## P63/mmc Ti2AlN(10-10) on P21/c CaTiSiO5(100)
r2SCAN+rVV10 with HSE06 band edges results
remark: this method failed a lab check: a barrier's change between two metals on one substrate
electron injection barrier: 0.356 eV
hole injection barrier: 4.38 eV

## YH2(111) (Fm-3m)/Gd2O3(110) (Ia-3), fit 2
r2SCAN+rVV10 with HSE06 band edges results
remark: this method failed a lab check: a barrier's change between two metals on one substrate; 4f levels left out
electron injection barrier: 1.16 eV
hole injection barrier: 4.23 eV

## Cu(110) (Fm-3m)/NbFeSb(110) (F-43m)
r2SCAN+rVV10 with HSE06 band edges results
remark: this method failed a lab check: a barrier's change between two metals on one substrate
electron injection barrier: 0.586 eV
hole injection barrier: 0.670 eV

## Cu(001) on K-ended KMgF3(001) (cubic perovskite structure)
r2SCAN+rVV10 with HSE06 band edges results
electron injection barrier: 5.53 eV

## Ni(111) on TiO2(101) (anatase structure)
r2SCAN+rVV10 with HSE06 band edges results
electron injection barrier: 0.203 eV
measured: Ni on TiO2 (rutile): Schottky barrier for electrons = 1.1 eV (film, 298 K, effective barrier, thermally grown oxide on Ti, current-voltage)

## Bi3Se4(0001) (R-3m)/ZnS(0001)A (P6_3mc) [4H polytype]
r2SCAN+rVV10 with HSE06 band edges results
remark: this method failed a lab check: a barrier's change between two metals on one substrate
electron injection barrier: 0.941 eV
hole injection barrier: 2.50 eV

## Ti5Si4(001) (P4_12_12)/RuSb2(101) (Pnnm)
r2SCAN+rVV10 with HSE06 band edges results
remark: this method failed a lab check: a barrier's change between two metals on one substrate
electron injection barrier: 0.520 eV
hole injection barrier: 0.00123 eV

## film of TaC on GaAs(001)
r2SCAN with HSE06 band edges results
remark: this method failed a lab check: a barrier's change between two contacts on one III–V crystal; this method failed a lab check: a barrier's change between two nitrides or other such compounds on Si or Ge
electron injection barrier: 0.447 eV
hole injection barrier: 0.778 eV

## Cr3C2(001) (Pnma)/CuI(110) (F-43m)
r2SCAN+rVV10 with HSE06 band edges results
remark: this method failed a lab check: a barrier's change between two metals on one substrate
electron injection barrier: 0.974 eV
hole injection barrier: 1.58 eV

## Fe on GaAs(001)
r2SCAN with HSE06 band edges results
remark: this method failed a lab check: a barrier's change between two contacts on one III–V crystal; this method failed a lab check: a barrier's change between two nitrides or other such compounds on Si or Ge
electron injection barrier: 0.576 eV
hole injection barrier: 0.649 eV
measured: Fe on GaAs: Schottky barrier for electrons = 0.84 eV (300 K, n-type; average where reported values spread), Schottky barrier for holes = 0.6 eV (single crystal, (100) face, p-type, I-V)

## Fm-3m Ag(111) on F-43m BeSe(110)
r2SCAN+rVV10 with HSE06 band edges results
remark: this method failed a lab check: a barrier's change between two metals on one substrate
electron injection barrier: 1.42 eV
hole injection barrier: 1.91 eV

## Nb(100) (Im-3m)/BaTe(100) (Fm-3m)
r2SCAN+rVV10 with HSE06 band edges results
remark: this method failed a lab check: a barrier's change between two metals on one substrate
electron injection barrier: 0.139 eV
hole injection barrier: 1.90 eV